First-principles data

r2SCAN+rVV10 predicts that rhombohedral Y$_{2}$Al$_{2}$Si$_{2}$As [R$\bar{3}$m, no. 166] has a formation energy per atom of -0.83 eV atom⁻¹.

r2SCAN+rVV10 gives cubic Cs$_{3}$BiTe$_{3}$ [P2$_{1}$3, no. 198] a density ρ of 4.78 g/cc, a formation energy with respect to competing phases of -22 meV per atom and a cohesive energy per atom of 2.76 eV atom⁻¹.

r2SCAN predicts that Mo13Se25 [R3] has a volume of 22.1 Å³/atom.

r2SCAN+rVV10 gives tetragonal NbIn$_{32}$Sn$_{16}$Te$_{15}$ [P$\bar{4}$, no. 81] a density ρ of 5.48 g/cc, a formation energy with respect to competing phases of 102 meV per atom, a cohesive energy per atom of 3.00 eV atom⁻¹ and a density of states at the Fermi level of 0.00 per eV per atom.

LDA gives hexagonal Pd$_{3}$Pt$_{3}$GeSb$_{2}$ [P$\bar{6}$2m, no. 189] a shear modulus G of 16 GPa and an elastic modulus (E) of 47 GPa.

r2SCAN gives the tetragonal Mo$_{3}$B$_{2}$ (201) surface [P4/mbm, no. 127] a specific surface energy of 2.81 J m⁻².

r2SCAN+rVV10 predicts that orthorhombic AsTe$_{5}$ [Cmmm, no. 65] has a total magnetic moment per atom of 0.00 Bohr magnetons per atom.

r2SCAN gives orthorhombic Ti$_{6}$Si$_{8}$SbSe [Imm2, no. 44] a density ρ of 4.78 g/cc, a cohesive energy per atom of 5.05 eV atom⁻¹ and a density of states at the Fermi level of 0.325 per eV per atom.

r2SCAN+rVV10 predicts that the trigonal Mg$_{7}$O$_{6}$(OH)F (0001) surface [P$\bar{3}$m1, no. 164] (against: CdTe) has an ionisation potential from a semi-local functional of 7.97 eV and an electron affinity χ from a semilocal functional of 2.57 eV.

HSE06+D3 gives triclinic CdCl$_{2}$·H$_{2}$O [P$\bar{1}$, no. 2] a total magnetic moment per atom of 0.00 Bohr magnetons per atom.

r2SCAN gives the hexagonal KPt$_{5}$ (10$\bar{1}$0) surface [P6/mmm, no. 191] a WF of 3.23 eV.

r2SCAN predicts that the monoclinic Mg$_{9}$Al$_{2}$P$_{8}$ (011) surface [Cc, no. 9] has a specific surface energy of 0.77 J m⁻².